Simulation summary

1. Cu (Fm-3m, cubic), interstitial B-B pair, 108-atom host supercell, solutes separated by 1.75 Å, 2 host atoms adjacent to both, 6 copper atoms around each boron: PBEsol on rescaled r²SCAN geometries (remark: not checked against measurements; the lone B has another site of nearly the same energy; the interaction reaches far, so further shells and periodic images may matter) binding energy (positive if they attract) 0.365 eV